DFT results

Y on Mo's site in 3R-MoS2 [R3m] was studied in r²SCAN+rVV10 with HSE06 band edges (remark: a charge may not be stable; this method missed its lab check), where its minimum stable charge q_min equals -3 e.
The band of the skeletal bend at Hf bonded to F and six O (mixed with the Hf-O stretch of OH bonded to two Hf; skeletal bend at OH bonded to two Hf; the 4th highest in wavenumber of 4 such; one mode per cell) at the reacting site after the step O-H* + WF6 → O-WF5* + HF on hydroxylated monoclinic HfO2(-111), with 2.3 terminal OH and 2.3 bridging OH per nm² (1.3 nm² cell) was studied in r²SCAN+rVV10 (remark: such values missed their lab check in r2SCAN+rVV10; the product may have lower forms; less sure, as it couples to atoms that were held), where its harmonic vibrational frequency equals 440 1/cm and its vibrational wavenumber in the harmonic approximation with hydrogen exchanged for deuterium equals 433 1/cm.
Within r²SCAN, [1-210]-tilt (10-15) symmetric grain boundary in hexagonal close-packed zirconium (remark: not checked against measurements; r2SCAN puts another bulk phase lower; the work of separation may be too high; may not be converged; may depend on the cell's size) is found to have a work of separation (W_sep) of 2.98 J/m^2.
a 3-atom Ag cluster on Mo(110) (lowest form found, unreacted with the surface) was studied in PBEsol (remark: the same calculation in r2SCAN+rVV10 missed its lab check), where its average adatom–adatom binding energy per atom of the cluster, isolated-adatom reference (positive = attractive) equals 0.12 eV, its E_detach (one atom to an isolated adatom) equals 0.24 eV, its formation energy per atom with respect to bulk metal equals -0.08 eV and its average energy per atom needed to remove all atoms of the cluster from the surface to vacuum as free atoms equals 3.16 eV.
Within HSE06 on r²SCAN+rVV10 geometries, antipolar orthorhombic (Pbca) ZrO2 with N on 6.25% of the anion sites and compensating vacancies on 3.12% of the O sites (stress-free, Zr32O58N4 cell) (remark: not checked against measurements; the polar phase is strongly distorted; a more distorted form of the stress-free polar phase is lower) is found to have a HOMO energy relative to the polar Pca2_1 phase, anion-aligned of -0.25 eV and a conduction band minimum relative to that of the polar Pca21 phase (aligned at the anions) of -0.22 eV.
Within r²SCAN, wz-ZnO with a cation-site Sr concentration of 4.17% (zero pressure, one Zn46Sr2O48 SQS, single-domain state) (remark: not checked against measurements) is found to have an elastic modulus C11 of 199 GPa, an elastic modulus C12 of 123 GPa, an elastic modulus C13 of 110 GPa, an elastic modulus C33 of 204 GPa and an elastic modulus C44 of 36 GPa.
An O atom (bonded to H and C, and to Si of the surface) of intact adsorbed EtOH on clean Si(100)-p(2×2) surface with asymmetric dimers (coverage = 0.85/nm2) was studied in PBEsol ΔSCF on r²SCAN+rVV10 geometries (remark: not checked against measurements), where its core-level O 1s binding-energy shift (relative to O bonded to H and C in gaseous EtOH) equals 0.95 eV.
the reaction Ru(cod)(CO)3(g) + 11 O2(g) → Ru(s) + 8 CO2(g) + 3 CO(g) + 6 H2O(g) (cod: 1,5-cyclooctadiene) was studied in optB88-vdW//rev-vdW-DF2 (remark: this method missed its lab check, putting depositions too far uphill), where its reaction energy from total electronic energies equals -43.13 eV, its free energy change of the reaction at 200 °C, 1 bar of each gas equals -46.50 eV, its free energy change of the reaction at 300 °C, 1 bar of each gas equals -47.20 eV and its free energy change of the reaction at 400 °C, 1 bar of each gas equals -47.91 eV.
An O atom (bonded to 1 In and 3 Zn; 3.31 Å from the defect) at an O vacancy holding one H (charge -1; as H on metal; the missing O was bonded to 2 In, 1 Ga and 1 Zn; nearest metals Ga at 1.8 Å, In at 1.9 Å, Zn at 2.6 Å, In at 3.0 Å and Ga at 3.6 Å) in amorphous multicomponent oxide with In, Ga and Zn cations in a mole ratio of 1:3:2 was studied in r²SCAN (remark: not checked against measurements; a learned potential made the glass; it may ionize in a larger cell; metals trap two of the electrons, and in HSE06 such forms are almost never as stable as charge +1; without the cell's charged background, about 0.2 eV higher per unit of positive charge; with the core hole its sign may differ), where its initial-state oxygen 1s core-electron binding energy minus its mean value in the film without defects equals -0.13 eV and its initial-state oxygen 1s core-electron binding energy minus that of the same atom without the defect equals 0.36 eV.
sulfur atom replacing aluminum at the Σ3 [1-10](111) symmetric tilt grain boundary in IrAl of CsCl type (substituted for the most compressed Al atom, one solute atom per 0.62 nm² of grain boundary) was studied in r²SCAN (remark: not checked against measurements), where its energy of the segregated solute minus that of the solute on a substitutional site in bulk IrAl equals -2.15 eV.
An In atom (with a share of the trapped electrons; neighbours O at 2.28 and 2.30 Å; nearest metal Zn at 3.41 Å; 3.56 Å from the defect) at interstitial H (charge -1; as a hydroxyl; nearest metals Ga at 2.3 Å, In at 2.6 Å, Zn at 3.0 Å, Ga at 3.1 Å and In at 3.1 Å) in amorphous InGaZnO4 of low density (4.75 g/cm³) was studied in r²SCAN (remark: a learned potential made the glass; metals trap two of the electrons, and in HSE06 such forms are almost never as stable as charge +1), where its n_s(defect) − n_s(no defect) within the same atom's sphere equals 0.43.
Within r²SCAN+rVV10//rev-vdW-DF2, the reaction Sc(CH3)Cl2* + H* → ScCl2* + CH4* on Al/Sc-terminated Al3Sc(111) (remark: this method puts whole depositions too far uphill) is found to have a reaction energy with each species adsorbed separately of 0.07 eV.
the gas-phase ion-pair formation e⁻ + BH2(OEt) → BH2⁻ + OEt⁺ (rearranged) + e⁻ was studied in CCSD(T)//ωB97X-D3(BJ) (remark: not checked against measurements; a ground state's spin is unsure), where its thermodynamic energy threshold E_thr at 0 K equals 12.08 eV.
Within CCSD(T)//ωB97X-D3(BJ), the gas-phase dissociative electron attachment e⁻ + InMeBr → InBr⁻ + CH3 (remark: not checked against measurements) is found to have a thermodynamic energy threshold E_thr at 0 K of 0.01 eV.
the reaction Rh(cod)(Cp)* → Rh(cyclo[CH2CH2CHCHCH2CHCHCH])(Cp)* + H* on Rh(211) (cod: 1,5-cyclooctadiene) was studied in harmonic transition-state theory on rev-vdW-DF2 (remark: this method missed its lab check on barriers), where its log10(k_1/s⁻¹), forward step, T = 200 °C equals 9.7, its log10(k_1/s⁻¹), forward step, T = 300 °C equals 10.3, its log10(k_1/s⁻¹), forward step, T = 400 °C equals 10.7, its log10 of the reverse reaction rate per site in s⁻¹ at unit coverages and 300 °C equals -1.2 and its log10 of the reaction probability per gas-surface collision at 300 °C equals 0.0.
Tetrakis(ethylmethylamido)hafnium adsorbed on a full inhibitor layer of aniline (bound by aniline → C6H6N* + ½ H2; 2.0 per nm²) on bare W(110) (1.48 nm² cell) was studied in transition-state theory on rev-vdW-DF2//r²SCAN+rVV10 (remark: not checked against measurements; with estimated vibrations), where its Arrhenius activation energy of molecular desorption at 250 °C equals 0.87 eV, its 150 °C rate constant for desorption as the intact molecule, as log10(k/s⁻¹) equals 10.0 and its 250 °C rate constant for desorption as the intact molecule, as log10(k/s⁻¹) equals 12.1.
Within PBEsol, Ir [Fm-3m, #225] (under uniaxial tension along [221], all other stress components relaxed) (remark: not checked against measurements; in r2SCAN an instability sets in before the peak) is found to have an engineering strain corresponding to the ideal tensile strength of 10.6 %.
Within ωB97M-V//ωB97X-D3(BJ), the splitting of a free SbF2Br molecule into neutral SbF2 and Br fragments (remark: not checked against measurements) is found to have a dissociation energy at 0 K of 2.93 eV.
Within scalar-relativistic r²SCAN, an isolated pair of neutral B and Co atoms (lowest electronic state found, classical scattering by the repulsive part of the potential, by centre-of-mass energy) (remark: not checked against measurements) is found to have a momentum transfer cross-section σ_mt at a collision energy of 100 eV of 1.70 Å², a momentum transfer cross-section σ_mt at a collision energy of 300 eV of 0.981 Å², a momentum transfer cross-section σ_mt at a collision energy of 1000 eV of 0.436 Å² and a momentum transfer cross-section σ_mt at a collision energy of 3000 eV of 0.176 Å².
A Ga atom (bonded to 4 O; 3.61 Å from the defect) at interstitial H (charge -1; as H on metal; nearest metals Zn at 1.6 Å, Zn at 1.7 Å, Zn at 2.7 Å, Zn at 3.0 Å and Zn at 3.0 Å) in amorphous multicomponent oxide with In, Ga and Zn cations in a mole ratio of 1:3:6 was studied in HSE06 on r²SCAN geometries (remark: such values missed their lab check; a learned potential made the glass; usually not the lowest form at this charge), where its quadrupole interaction constant C_Q of the ⁷¹Ga nucleus equals -19.5 MHz.
Within HSE06-D3//r²SCAN+rVV10, TaCl5 on the hydroxylated (-111) facet of monoclinic-phase ZrO2 bearing 4.5 bridging OH nm⁻² (not dissociated, surface concentration 0.75E14 cm-2) (remark: not checked against measurements; a bond of the surface opens) is found to have a ΔE_ads (negative means binding) of -3.32 eV.
An O atom (bonded to 1 Ga and 2 Zn at 1.86 to 1.98 Å) in amorphous multicomponent oxide with In, Ga and Zn cations in a mole ratio of 1:1:4 (melt-quench model no. 1, without defects) was studied in LAK on r²SCAN geometries (remark: such values missed their lab check; a learned potential made the glass), where its ¹⁷O quadrupole coupling constant (C_Q) equals 4.94 MHz.
the conversion of HF and SiBr(SiH3)3 to HBr and SiF(SiH3)3 in an aqueous medium (solutes in molecular (undissociated) form, 1 M in pure water, implicit solvation only) was studied in PBE0-D3(BJ)/SMD//B3LYP-D4 (remark: checked against only a few measurements; the continuum hydrates HF too weakly), where its ΔG_rxn at 25 °C equals 5.1 kJ mol⁻¹.
The copper–vacancy complex (Cu_Zn–v_Zn) in ZnO (charge -2, spin 1/2, about Cs symmetry, nucleus: O with 1 Cu at 1.82 Å and 2 Zn at 1.88 Å, 1.82 Å from the atom with the most spin) was studied in r²SCAN on HSE06 geometries (remark: in a test radical the isotropic part was over 25% off the all-electron value), where its ¹⁷O A_iso equals -30.4 MHz and its electron–nuclear dipolar coupling constant T for ¹⁷O (A∥ = A_iso + 2T) equals -25.7 MHz.